According to PBEsol on HSE06 geometries, a W-on-Ga substitution (W_Ga) in GaP (charge +1, spin 1, about Td symmetry, nucleus: P with 4 Ga at 2.35 to 2.37 Å, 5.94 Å from the atom with the most spin, mean of 12 alike) (remark: the isotropic part lacks core polarization; in a test radical the isotropic part was over 25% off the all-electron value) has an isotropic ³¹P hyperfine coupling a of 5.09 MHz and an axial ³¹P hyperfine coupling b (A∥ = a + 2b) of 1.05 MHz.